Simulation summary

According to PBEsol, GaInSc2N4 (P2/m) has a cell volume per atom of 11.1 Å^3/atom.
At the PBEsol level, TaScP (P4/nmm) shows a cell volume per atom of 16.9 Å^3/atom.